| compound | symmetry | functional | DOS near EF (about ±0.2 eV) [states/eV per atom] |
|---|---|---|---|
| ordered Sn0.25Ge0.75 | #115 | OFR2 | 0.037 |